Boltzmann equation in r2SCAN run on Au1 Cu1 S1 (Cmcm), temperature: 100 finished: mean lattice thermal conductivity at 100 K by the Boltzmann equation in r2SCAN = 10.32 W/(m K), lattice thermal conductivity in its worst direction at 100 K by the Boltzmann equation in r2SCAN = 5.75 W/(m K), ratio of the best direction's lattice thermal conductivity to the worst's at 100 K by the Boltzmann equation in r2SCAN = 2.46, mean width of the phonons, as a share of their frequency, at 100 K by the Boltzmann equation in r2SCAN = 0.77 %, share of the lattice thermal conductivity that is tunnelling between modes at 100 K by the Boltzmann equation in r2SCAN = 0.37 %